## the gas-phase dissociative ionization e⁻ + GeH2(OH)2 → GeH2(OH)⁺ + OH + 2 e⁻
ωB97M-V//ωB97X-D3(BJ) results
remark: not checked against measurements
0 K thermochemical limit for the reaction: 11.89 eV

## gas-phase dissociative ionization e⁻ + GaMe2Et → GaMe2⁺ + C2H5 + 2 e⁻
B2GP-PLYP-D3(BJ)//ωB97X-D3(BJ) results
remark: not checked against measurements
0 K thermochemical limit for the reaction: 8.85 eV

## the gas-phase dissociative electron attachment e⁻ + Sn(vinyl)4 → Sn(vinyl)3⁻ + C2H3
ωB97M-V//ωB97X-D3(BJ) results
remark: not checked against measurements
0 K thermochemical limit for the reaction: 1.29 eV

## the gas-phase dissociative ionization e⁻ + OsCl → Os + Cl⁺ + 2 e⁻
ωB97M-V//ωB97X-D3(BJ) results
remark: not checked against measurements; includes a large, rough spin-orbit shift
0 K thermochemical limit for the reaction: 16.51 eV

## gas-phase AlH₂⁺ production via e⁻ + AlH₂(NiPr₂) → AlH₂⁺ + NiPr₂ + 2e⁻
ωB97M-V//ωB97X-D3(BJ) results
remark: not checked against measurements
0 K thermochemical limit for the reaction: 11.02 eV

## dipolar dissociation (DD) channel e⁻ + OsOF → O⁻ + [OsF]⁺ + e⁻ (gas phase)
CCSD(T)//ωB97X-D3(BJ) results
remark: not checked against measurements; some of this molecule's thresholds have a large triples correction
0 K thermochemical limit for the reaction: 13.57 eV

## dissociative electron attachment to gas-phase SbF₂Cl yielding SbFCl⁻ + F
CCSD(T)//ωB97X-D3(BJ) results
remark: not checked against measurements; a ground state's spin is unsure
0 K thermochemical limit for the reaction: 3.22 eV

## gas-phase dissociative electron attachment e⁻ + PH2(NMe2) → PH2 + NMe2⁻
r2SCAN-D4//ωB97X-D3(BJ) results
remark: not checked against measurements
0 K thermochemical limit for the reaction: 2.07 eV